amorphous Al2O3 with 7.2 OH per nm², reaction O-H* + MoO2Cl2 → O-MoO2Cl* + HCl at a full inhibitor layer of butylamine (bound by BuNH2 + OH* → C4H10N* + H2O; 3.6 per nm²), less one molecule per cell,, 1.11 nm² cell, gas at 10 Pa by transition-state theory on r2SCAN+rVV10 (remark: not checked against measurements; one patch of a glass that a learned potential made; the separated products may be too high; the slab has a lower form; with estimated vibrations) -> E_a for desorption of the gaseous product (Arrhenius, 400 °C) 0.67 eV, log10(A_des / s⁻¹) for the gaseous product at 400 °C 15.7, log10[k_des(product) (s⁻¹)] at 400 °C 10.7